Calculated properties

We ran r2SCAN+rVV10 on the reaction [C4H9S]* + Ru(EtCp)2 → EtCp* + [C4H9S]Ru(EtCp) (Ru(EtCp)2 = bis(ethylcyclopentadienyl)ruthenium) at a full inhibitor layer of butanethiol (bound by BuSH + OH* → C4H9S* + H2O; 3.8 per nm²) on disordered RuO2 layer on Ru(0001), with 3.8 OH per nm² (a model of ruthenium's native oxide) (lateral cell area: 1.57 nm²) (remark: not checked against measurements; one patch of a glass that a learned potential made) and found that its ΔE, separated reactants → separated products is 3.39 eV. When the reaction Hf(NEtMe)4 → Hf(NEtMe)3* + NEtMe* (Hf(NEtMe)4 = tetrakis(ethylmethylamido)hafnium) on amorphous HfO2 with 6.7 OH per nm² (1.19 nm² cell) is calculated with optB88-vdW//r2SCAN+rVV10 (remark: not checked against measurements; one patch of a glass that a learned potential made), the reaction energy from the separated reactants to the adsorbed products is -0.99 eV. We ran r2SCAN+rVV10 on the reaction [C6H5N]H* + AlCl3 → [C6H5N]AlCl2* + HCl at a full inhibitor layer of aniline (bound by aniline → C6H6N* + ½ H2; 2.6 per nm²) on bare Mo(110) (1.54 nm² cell) (remark: not checked against measurements) and found that its ΔE, separated reactants → separated products is 0.72 eV. We ran ωB97M-V//r2SCAN+rVV10 on the reaction N-[C6H12BO2]* + HfCl4 → N-HfCl3* + [C6H12BO2]Cl at a full inhibitor layer of pinacolborane (bound by HBpin + H* → BC6H12O2* + H2; 1.7 per nm²) on amorphous Si3N4 with 4.3 NH2 and 4.3 NH per 100 Å² of surface (lateral cell area: 1.16 nm²) (remark: not checked against measurements; its edge-sharing tetrahedra may be unusually reactive; one patch of a glass that a learned potential made; the slab has a lower form) and found that its reaction energy from the separated reactants to the adsorbed products is -1.35 eV and its ΔE, separated reactants → separated products is -0.26 eV.